With DFT-r2SCAN, we obtain for a neutral vacant I site (site 2 of 2) in a sheet of zirconium iodide ZrI2 (supercell of 36 atoms) an EA of 3.7 eV.

With DFT-PBEsol, we obtain for a sheet of CaPb2Br6 an EA of 3.8 eV.

With r2SCAN+D3(BJ)-ATM, we obtain for a (11-20) slab of scandium silver telluride ScAgTe2 [P-3m1, trigonal] (film thickness 10.4 Å) an EA of 4.4 eV.

With HISS, we obtain for the (100) surface of In2Al3N5 [C2] (10.9 Å film) an EA of 2.8 eV.

Calculations on a (110) slab of thortveitite-type Ca2As2O7 (film thickness 16.6 Å) with HISS (remark: doubtful: the cells may differ in a second way, such as a distortion that only some of them made, so their differences needn't come from the stated change) yield an EA of 1.8 eV.

Calculations on the (11-20) surface of Cd2HgO3 [R-3m] (3.4 Å film) with vdW-DF2 yield an EA of 4.5 eV.

With DFT-PBEsol, we obtain for a (100) slab of indium aluminum oxide InAlO3 [Pnma, orthorhombic] (film thickness 10.5 Å) an EA of 5.0 eV.

With DFT-PBEsol, we obtain for a (001) slab of magnesium bismuth oxide MgBi2O6 [P4_2/mnm, tetragonal] (film thickness 14.7 Å) an EA of 6.6 eV.

With MS-B86bl, we obtain for a (100)-oriented film of PtSiS (approximately 9 Å thick) an EA of 4.6 eV.

With DFT-HSE06, we obtain for a (010) slab of gallium titanium oxide Ga2Ti2O7 [P2_1/c, monoclinic] (film thickness 9.8 Å) an EA of 4.0 eV.

With HSE12, we obtain for a (100) slab of strontium molybdenum oxide SrMoO4 [Cmcm, orthorhombic] (film thickness 3.8 Å) an EA of 2.2 eV.

Calculations on a (100) slab of indium aluminum antimonide In4AlSb5 [I-4m2, tetragonal] (film thickness 4.6 Å) with DFT-HSE06 yield an EA of 3.6 eV.

Calculations on a (11-20) slab of SrBeSbH [P3m1, trigonal] (film thickness 8.4 Å) with DFT-r2SCAN yield an EA of 2.9 eV.

Calculations on a (10-11) slab of strontium magnesium arsenide SrMg2As2 [P-3m1, trigonal] (film thickness 6.8 Å) with BEEF-vdW yield an EA of 2.8 eV.

Calculations on a sheet of CdClI with DFT-HSE06 yield an EA of 3.2 eV.

With DFT-PBEsol, we obtain for a (11-20) slab of SnGe3Se3Te [R3m, rhombohedral] (film thickness 10.1 Å) an EA of 4.2 eV.

Calculations on a freestanding sheet of WMo4S4Se6 with DFT-r2SCAN (remark: doubtful) yield an EA of 4.2 eV.

Calculations on a freestanding sheet of ZrTeS4 [P2/m, monoclinic] (N = 4 layers) with r2SCAN+rVV10 yield an EA of 4.9 eV.

With N12-SX, we obtain for a freestanding sheet of CoSb2O3Br2 an EA of 3.0 eV.

With r2SCAN+D3(BJ), we obtain for a freestanding sheet of NbPo2H [R3m, rhombohedral] (1 ML) an EA of 3.3 eV.

With DFT-HSE06, we obtain for a (11-20) slab of rubidium niobium chloride RbNbCl6 [R-3, rhombohedral] (film thickness 4.7 Å) an EA of 4.7 eV.

With r2SCAN+D3(BJ), we obtain for a freestanding sheet of CaO4Cl2 [Ccce, orthorhombic] (1 ML) an EA of 1.6 eV.

With DFT (LDA), we obtain for a freestanding sheet of Hf3S2Se3Te [Cm, monoclinic] (N = 2 layers) (remark: doubtful) an EA of 5.2 eV.

With HISS+SOC, we obtain for a (010)-oriented film of LaPTe (~8 Å thick, indexed on the ordered crystal's axes) an EA of 4.3 eV.